DFT results

With HSE, we obtain for Co replacing Cu in CuTa2O6 (Imm2) (substitution level 1/4) a computed E_gap (HOMO-LUMO) of 2.654 eV, a total spin moment ms of the cell of 6 Bohr magnetons and a largest atomic spin magnetic moment of 2.651 Bohr magnetons.
Calculations on a neutral Sb-on-S antisite defect in La4SbSe2S (Imma) (32-atom supercell) with r²SCAN yield a DOS within ~0.4 eV of EF of 0.493 states/eV per atom.
Calculations on ordered Mg0.25Cd0.75S (P-4m2) with HSE yield a computed band gap of 2.56 eV.
Calculations on the (100) face of PtB (I4/mmm) (7.6 Å thick) with r²SCAN+D3(BJ)-ATM+SOC yield a DOS within ~0.2 eV of EF of 0.422 states/eV per atom.
With optB88-vdW, we obtain for Co3Cu2 (R-3m) a DOS within ~0.2 eV of EF of 0.855 states/eV per atom, a spin polarization near the Fermi level of -60.13 % and a largest atomic spin magnetic moment of 1.550 Bohr magnetons.
With mBEEF, we obtain for HfGeO4 (I4_1/amd) an electron band mass of 0.48 m₀.
With GGA-PBEsol, we obtain for a neutral Ba-on-Pb antisite defect (site 1 of 2) in BaPb2Ti3O9 (Pm) (30-atom supercell) a computed largest energy gap near the Fermi level of 1.921 eV and a computed E_gap (HOMO-LUMO) of 1.921 eV.
With HSE, we obtain for the (010) face of InAuNiSn (C2/m) (6.2 Å thick) a computed band gap of 0.00 eV.